Within r²SCAN+U, NiSb2F8 (001) (C2/c, monoclinic) (terminated by F over F) is found to have an outward displacement of the outermost F atoms relative to the slab centre of -0.51 Å.

Within r²SCAN, NdRu2Ge2 (103) (I4/mmm, tetragonal) (terminated by Ru over Ge) is found to have an outward displacement of the outermost Ru atoms relative to the slab centre of -0.15 Å.